Within PBEsol ΔSCF on r2SCAN+rVV10 geometries, an N atom (bonded to 5 Ta of the surface) of reacted NO (split into N (on Ta) and O (on Ta)) on bare Ta(110) slab (adsorbed at a surface density of 0.81 × 10¹⁴ per cm²) (remark: other products may be lower) is found to have a BE(N 1s) relative to the Fermi edge with single-line experimental calibration of 397.41 eV. Within DFT (r2SCAN), Cr_Ge at the perfect screw dislocation in Ge (Fd-3m) (Burgers vector 1/2⟨110⟩, line along ⟨110⟩, core structure: glide set, reconstructed with a double period, one defect per 16.1 Å of line) (remark: not checked against measurements) is found to have a (0/-1) transition level above the bulk valence band maximum for the defect in bulk material of 0.32 eV. Within LAK on r2SCAN geometries, a Zn atom (bonded to 4 O; 2.74 Å from the defect) at an O vacancy (charge +2; the missing O was bonded to 2 In and 2 Zn; nearest metals Zn at 2.4 Å, In at 2.5 Å, Zn at 2.7 Å, In at 2.8 Å and Zn at 2.9 Å) in In-Zn-O in the amorphous phase (In:Zn at. ratio 1:1) (remark: such values missed their lab check; a learned potential made the glass) is found to have a ⁶⁷Zn NMR quadrupolar coupling parameter C_Q of 28.8 MHz. Within binary-encounter-Bethe (BEB) theory on G0W0 levels//ωB97X-D3(BJ), gaseous Ta(NEt2)3 (name: tris(diethylamido)tantalum) (remark: not checked against measurements) is found to have a total electron impact ionisation cross-section at 50 eV of 50.4 Å², a total electron impact ionisation cross-section at 70 eV of 52.3 Å², a total electron impact ionisation cross-section at 100 eV of 50.1 Å², a total electron impact ionisation cross-section at 200 eV of 39.0 Å², a total electron impact ionisation cross-section at 500 eV of 22.6 Å² and a total electron impact ionisation cross-section at 1000 eV of 13.6 Å². Within PBEsol on HSE06 geometries, an O-site vacancy next to Y replacing Zr in zircon-type O4SiZr (charge 0, spin 1/2, about Cs symmetry, nucleus: Zr with 8 O at 2.11 to 2.28 Å, 3.66 Å from the atom with the most spin) (remark: this charge is never the stable one; the isotropic part lacks core polarization) is found to have a ⁹¹Zr anisotropic hyperfine coupling constant b (A∥ = a + 2b) of -2.60 MHz. the reaction Ir(cod)(Cp)* → Ir(cyclo[CCHCHCHCH])(cod)* + H* on Ir(211) precovered with 5.5 H per nm² (1.82 nm² cell, cod: 1,5-cyclooctadiene) was studied in harmonic transition-state theory on optB88-vdW//rev-vdW-DF2 (remark: the same calculation in rev-vdW-DF2 missed its lab check on clean surfaces' barriers; the barrier may be far too high, as the path may not begin at the reactant's lowest pose; may be too fast, as any rise to the separated fragments isn't counted), where its base-10 logarithm of the reaction probability per incident gas molecule at 300 °C, if not blocked by the layer equals 0.0. Ti replacing Hf next to N replacing O in HfO4Si (I4_1/amd) (lowest-energy configuration for each charge state) was studied in hybrid DFT (HSE06) (remark: the supercell may bias an open shell's anisotropy; not checked against measurements), where its ΔE^f (q = 0, hydrostatic, ΔV/V_0 = -1.5%) equals -103 meV, its ΔE^f (q = 0, hydrostatic, ΔV/V_0 = +1.5%) equals 96 meV, its formation enthalpy change of the defect in charge state 0 with -2% equibiaxial strain in the (001) plane equals -287 meV, its formation enthalpy change of the defect in charge state 0 with +2% equibiaxial strain in the (001) plane equals 204 meV, its ΔE_form (-1% strain, uniaxial stress ∥ [100], q = 0, most stable orientation) equals -79 meV and its ΔE_form (+1% strain, uniaxial stress ∥ [100], q = 0, most stable orientation) equals 38 meV. the reaction MoO2(acac)2* → MoO2(acac)* + acac* on Mo(110) precovered with 4.6 O per nm² (1.75 nm² cell, acac: acetylacetonate) was studied in RPBE//rev-vdW-DF2 (remark: DFT didn't follow the whole path; further bonds break past the saddle), where its barrier height from the adsorbed reactant to the transition state equals 0.79 eV, its saddle-point energy with respect to the gaseous reactant equals -1.22 eV and its ΔE_a,app (covered − clean), with gas-phase reference states equals 1.29 eV. Within r2SCAN-D4/SMD//B3LYP-D4, the aqueous cleavage of the Si-O bond of Si(OH)2F-OSiH3 (a cluster model of SiO2) by HF (1 further explicit water, etchant at 1 mol/L, associative path) (remark: this method missed its lab check; in ωB97M-V/SMD it lies below a neighboring minimum, so is no barrier from that side) is found to have a G(TS3, Si-O breaking) − ΣG(isolated reactants) at 25 °C of 30.6 kJ/mol. Within ωB97M-V/SMD//B3LYP-D4, the aqueous cleavage of the Si-O bond of Si(OH)F2-OH by H2F3⁻ (3 further explicit waters, etchant at 1 mol/L, associative path) (remark: this method missed its lab check) is found to have a G(reactant complex) − G(separated reactants) at 25 °C of 6.5 kJ/mol, a ΔG_TS1 referenced to the separate reactants (Si–F bond making and H transfer, T = 25 °C) of 27.5 kJ/mol, a relative Gibbs energy of intermediate 1 (adduct, 25 °C, separated reactants = 0) of -9.2 kJ/mol, a ΔG‡(TS2, H transfer) measured from the separated reactants at 25 °C of 9.2 kJ/mol, a Gibbs free energy change from the separated reactants to the second intermediate, an adduct, at 25 °C of -2.0 kJ/mol and a G(TS3, Si-O breaking) − ΣG(isolated reactants) at 25 °C of 17.8 kJ/mol. The band of the umbrella of CH3 bonded to Si (2 modes per cell) at the reacting site after the step O-H* + SiMe3(OMe) → O-SiMe2(OMe)* + CH4 on hydroxylated (101) face of α-cristobalite SiO2 with 4.9 OH nm⁻² present as single silanols (simulation cell of 1.6 nm²) was studied in rev-vdW-DF2 (remark: not checked against measurements; the product may have lower forms), where its absolute IR intensity A per cell (E-field perpendicular to the surface) equals 35 km/mol. Within HISS, O vacancy with 2 added F atoms near the amorphous Al2O3/amorphous SiO2 interface (at a depth of 1.7 Å in amorphous SiO2 from interface 1) (remark: one site in one model; shallow levels aren't counted; includes a wider rearrangement of the stack; its depth differs with its charge) is found to have a q(E_F = E_VBM), a-Al2O3 of 2 e and a defect charge state with the Fermi level at the conduction band edge of amorphous Al2O3 of 0.00 e. the reaction 5 MoO2Cl2(g) + 11/2 SiH3CH3(g) → Mo5Si3(s) + 5/2 SiCl4(g) + 11/2 CO(g) + 33/2 H2(g) + 9/4 O2(g) was studied in RPBE//rev-vdW-DF2 (remark: this method missed its lab check, putting depositions too far uphill), where its electronic reaction energy ΔE_r equals 17.56 eV, its free energy of reaction, ΔG_r, at 200 °C and a partial pressure of 1 bar for each gas equals 6.86 eV, its free energy of reaction, ΔG_r, at 300 °C and a partial pressure of 1 bar for each gas equals 5.05 eV and its free energy of reaction, ΔG_r, at 400 °C and a partial pressure of 1 bar for each gas equals 3.21 eV. the reaction RhCl3* + B* → RhCl2* + BCl* on Rh(111) precovered with 23.8 B per nm² (1.01 nm² cell) was studied in optB88-vdW//rev-vdW-DF2 (remark: the same calculation in rev-vdW-DF2 missed its lab check on clean surfaces' barriers; the surface itself rearranges; the layer rearranges into a lower form than its reference; an adsorbed state may be short-lived; it may split as it lands; the layer has a lower arrangement that the search missed; the barrier may be too high, as the path starts above the reactants' lowest state), where its E_act vs. separately adsorbed reactants equals 1.41 eV. Sb_{i} diffusion in cobalt silicide (CoSi2) (Fm-3m) was studied in DFT (r2SCAN), where its transition-state antimony magnetic moment equals 0 Bohr magnetons, its transition-state relaxation volume equals 26.9 Å³, its minimum Sb-Co distance at the transition state equals 2.38 Å and its minimum Sb-Si distance at the transition state equals 2.75 Å. a bilayer of GaSe-type Ga2SeTe (Se-Ga-Ga-Te from the bottom) on ZrSe2 in AbC AbbA stacking (stacking notation starts at the bottom, capitals mark anions, common in-plane lattice imposed on the layers) was studied in DFT (LDA) (remark: not checked against measurements; rough, as the gap is nearly or fully closed), where its valence-band maximum (VBM) vs. vacuum above the slab equals -4.878 eV and its conduction band edge with respect to the vacuum level above the slab equals -4.874 eV. Within DD-PBE0, oxygen vacancy in amorphous Sn–Zn–O (Sn:Zn = 1:2) (site average) (remark: a learned potential made the glass; not checked against measurements; in r2SCAN it would probably ionise first at most sites; a larger cell would probably lower r2SCAN's barrier at most sites) is found to have a lowest single-hop vacancy migration barrier, charge 0 of 1.46 eV. Within DFT (r2SCAN), C on O's site with added H near the interface of amorphous Al2O3 on β-Ga2O3(-201) (β-Ga2O3, 0.8 Å from interface 1) (remark: one site in one model; the passivant doesn't stay bonded at the defect; the defect moves or rebonds away from this site; this method missed its lab check) is found to have an O-H bond length, charge state +7 of 0.970 Å, an ω_e of the O-H stretch, charge state +7 of 3660 cm⁻¹, an anharmonic ν̃(O–H) stretch, charge state +7 of 3467 cm⁻¹, a harmonic O-D stretch wavenumber at charge state +7 of 2665 cm⁻¹ and an anharmonic O-D LVM wavenumber, q = +7 of 2562 cm⁻¹. 6-atom Fe cluster on the Cu(100) surface (lowest-energy isomer identified, without surface reaction) was studied in r2SCAN+rVV10 (remark: this method missed its lab check; rests on an intact structure that is metastable against reacting with the surface), where its binding energy per atom relative to isolated adatoms (positive = bound) equals 0.68 eV, its energy to remove one atom from the cluster as an isolated adatom equals 0.82 eV, its per-atom energy with the bulk metal as zero equals 1.03 eV, its mean adsorption energy per atom relative to free atoms (positive = exothermic) equals 3.86 eV, its splitting energy into 4-atom + 2-atom adsorbed clusters equals 0.94 eV and its splitting energy into 3-atom + 3-atom adsorbed clusters equals 1.13 eV. Within r2SCAN on r2SCAN+rVV10 geometries, an F atom (bonded to Hf of the surface) of reacted F2 (split into 2 × F (on Hf)) on HfO2(001) (monoclinic, clean surface) (adsorbed at a surface density of 0.95 × 10¹⁴ per cm²) (remark: the surface is metastable, as it has a lower form; other products may be lower) is found to have a net Bader charge of the fluorine atom in the ground state of -0.72 e, a final-state partial charge on F from Bader analysis, including the charge of the core hole of 0.03 e and an increase in the adsorbate's Bader electron population with the core hole (an overestimate of the charge transfer) of 0.25. one magnesium atom incorporated on the nickel sublattice of NiSi at 3.3 Å below the Ni/Si-terminated (010) face (unit cell with b < a < c) was studied in r2SCAN+rVV10 on rescaled rev-vdW-DF2 geometries (remark: the same calculation in rev-vdW-DF2 missed its lab check on pure metals), where its E_sub (Mg from Mg(s), Ni to FM Ni(s)) equals 2.58 eV and its segregation energy relative to the equivalent site 5.0 Å below the surface (negative if this site is favored) equals -0.13 eV. Within RPBE on r2SCAN geometries, an excess Pd atom in non-crystalline W2C (inserted into the largest voids, then relaxed, average over sites) (remark: the same calculation in r2SCAN missed its lab check; a learned potential made the glass; the glass settled further at some sites; an estimate, as the glass settled further at some sites; single hops understate the barrier to diffusion) is found to have a dissolution energy at the saddle point of the lowest-barrier hop, relative to bulk Pd of 2.77 eV. Within HSE06 on r2SCAN geometries, an O atom (bonded to 1 Ga and 3 Zn; 3.85 Å from the defect) at interstitial H (charge +1; as a hydroxyl; nearest metals Zn at 2.5 Å, Zn at 2.5 Å, Zn at 2.6 Å, Zn at 2.8 Å and Zn at 2.9 Å) in amorphous Ga-Zn oxide (Ga:Zn = 1:5) (remark: such values missed their lab check; a learned potential made the glass; includes a lasting rearrangement of the glass; the sign means little, as η is near 1) is found to have a ¹⁷O quadrupole coupling constant (C_Q) of -3.17 MHz. Within DFT (PBEsol), perovskite CaTiO3 with 1 Na for Ca and 1 Nb for Ti in 8 formula units (one quasi-random cell, stress-free, space group P1, pseudocubic axes a ≤ b ≤ c, single domain at 0 K and fixed strain) (remark: the same calculation in r2SCAN+rVV10 missed its lab check; the perovskite cell's tilts and polarity may come from its cation order; the cell is polar, so this may be a frozen ferroelectric's response; r2SCAN+rVV10 overestimates undoped CaTiO3's permittivity) is found to have a lowest principal static dielectric constant of 82.1, an intermediate principal static relative permittivity of 186 and a static dielectric constant κ along the highest-permittivity principal axis of 375.